According to r2SCAN+rVV10, a single P adatom on a MoTe$_2$ monolayer has a nearest Te neighbor distance at the minimum-energy binding site of 2.36 Å, a vertical adatom height in the most favourable adsorption site, referenced to the clean surface's outermost atom of 2.24 Å, a q$_{Bader}$ at the most stable adsorption site of -0.24 e and an unsigned Hirshfeld spin moment of the adatom in its ground-state adsorption site of 0.81 μ_B.
At the transition-state theory on rev-vdW-DF2//r2SCAN+rVV10 level, the reaction SiHCl2* → SiHCl* + Cl* (decomposition of an adsorbed fragment; the group's Cl moves to a surface Ge atom that is three or more bonds from its site, and its Si atom bonds to a surface Ge atom that is two bonds from its site) at the two atoms of one dimer (Ge-SiHCl2 and Ge-H) on Si(001) 2×1 surface with the first layer replaced by Ge, without co-adsorbates (lateral cell area of 2.36 nm²) (remark: r2SCAN+rVV10 missed its lab check on barriers; the reference surface relaxed to a lower form) shows a log10 k (k in s⁻¹) at 400 °C of 7.0.
According to r2SCAN + transition-state theory, hydrogen interstitial (H_i) in a-In-Al-Zn-O with In:Al:Zn = 3:1:2 (simulation cell of 154 atoms, sample ID 3) (remark: a learned potential made the glass; the activation energy is too high, to judge by measurements on In-Ga-Zn oxides) has a log10 of the defect diffusion coefficient in cm²/s for charge state +1 at 100 °C of -19.5, a log10 of the defect diffusion coefficient in cm²/s for charge state +1 at 200 °C of -15.6, a log10 of the defect diffusion coefficient in cm²/s for charge state +1 at 300 °C of -13.0 and a log10 of the defect diffusion coefficient in cm²/s for charge state +1 at 400 °C of -11.2.
At the r2SCAN molecular dynamics level, the recoil ejection of Br from the surface of clean Si(100)-p(2×2) buckled-dimer surface after addition of 10.2 Br atoms per nm² (kick along the outward normal to the Br atom, which has 1 Br-Si bond to the surface and is outermost, 1.18 nm² cell at 0 K, one trajectory after a recoil of 3.014 eV, the departing fragment being the kicked atoms with any ligands that hung on them, less any that have broken away) shows a peak binding force on the escaping fragment of 1.85 eV/Å and a height of the departing fragment above its starting position at the greatest restoring force of 1.01 Å.
According to rev-vdW-DF2 on r2SCAN+rVV10 geometries, the reaction Ge-Se + NH3 → Ge-NH2 + H-Se of one molecule with one Ge-Se bond in GeSe$_2$ (amorphous) (for the bond that gave the lowest TS in the search) (remark: barely checked against measurements; a learned potential made the glass; probably about 0.2 eV too low, to judge by coupled cluster on molecules; a higher saddle may lie on the way) has an activation energy relative to the molecule's lowest-energy state next to the bond of 0.82 eV.
At the HSE06 on r2SCAN geometries level, V-doped β-Ga$_2$O$_3$ (C2/m, 4.17% of Ga sites substituted, 1.6×10²¹ cm⁻³) (neutral dopant in a periodic supercell, site coordinated by 6 O, undoped r2SCAN lattice parameters, C$_s$ site symmetry, without SOC) (remark: not checked against measurements) shows a ⟨E⟩ − E$_{VBM}$ of the lowest majority-spin V d conduction-band level of 5.19 eV, a bottom of the lowest-lying majority-spin vanadium d band in the conduction band above the valence-band edge of 5.13 eV, a top of the lowest vanadium d level, majority spin, in the conduction band, above the valence band edge of 5.20 eV, an occupancy of the lowest majority-spin V d level in the conduction band of 0.0 % and a localization on V of the lowest majority-spin V d level in the CB of 77 %.
At the r2SCAN ΔSCF level, the nearest metal to an H on metal at interstitial H (charge -1) in amorphous Ga-Zn mixed oxide with a molar Ga-to-Zn ratio of 1:2 (remark: not checked against measurements; a learned potential made the glass; without the cell's charged background, about 0.2 eV higher per unit of positive charge; some sites include a lasting rearrangement of the glass; most sites probably have a lower form) shows an average Zn 2p BE shift for the 19 sites with 3 O and 1 H nearest neighbors (vs. the Zn mean in the defect-free film) of 0.02 eV and an average Zn 2p BE shift for the 3 sites with 4 O and 1 H nearest neighbors (vs. the Zn mean in the defect-free film) of -0.17 eV.
According to DFT (r2SCAN), a Ga atom (bonded to 4 O; 2.99 Å from the defect) at an O vacancy holding two H (charge +2; as one H on metal and a hydroxyl; the missing O was bonded to 2 Ga and 1 Zn; nearest metals Ga at 1.8 Å, Ga at 1.9 Å, Zn at 3.2 Å, Ga at 3.4 Å and Ga at 3.5 Å) in amorphous Ga-Zn mixed oxide with a molar Ga-to-Zn ratio of 2:1 (remark: not checked against measurements; a learned potential made the glass; without the cell's charged background, about 0.2 eV higher per unit of positive charge; with the core hole its sign may differ) has a Ga 1s XPS binding energy shift (initial-state approximation) referenced to the mean of all Ga sites in the defect-free film of -0.27 eV and an initial-state gallium 1s core-electron binding energy minus that of the same atom without the defect of 0.00 eV.